Computed values

We ran DFT-PBEsol on Al2GaN3 [P-3m1] and found that its bulk modulus is 253 GPa.

We ran DFT (r2SCAN) on AgAuBi4 [P4/mmm] and found that its bulk modulus is 66 GPa.

We ran DFT-PBEsol on K2VBr3F [Immm] (remark: not the ground state) and found that its bulk modulus is 29 GPa.

We ran MACE-MPA-0 (machine-learned potential) on CsRbTlInO4 [P2/m] and found that its bulk modulus is 74 GPa.

When Ba2Mg2S3Se [Pmm2] is calculated with DFT-PBEsol, the bulk modulus is 51 GPa.

We ran DFT-PBEsol on Cu2ScTe4Y [P2/m] and found that its bulk modulus is 48 GPa.

We ran MACE-MPA-0 (machine-learned potential) on ScTaIr2 [Cmmm] and found that its bulk modulus is 215 GPa.

We ran DFT-PBEsol on SrCa3Mg6Ga2 [R3m] and found that its bulk modulus is 34 GPa.

We ran B3LYP on Br2Cd2Cl4CsK [I4/mmm] and found that its bulk modulus is 28 GPa.

When GaGe2MgSr [I-4m2] is calculated with hybrid DFT (HSE06), the bulk modulus is 51 GPa.

When C2Sc3Te2Y [P3m1] is calculated with SevenNet-0 (machine-learned potential), the bulk modulus is 90 GPa.

When CsKLi2Se2 [P4mm] is calculated with DFT-PBEsol, the bulk modulus is 20 GPa.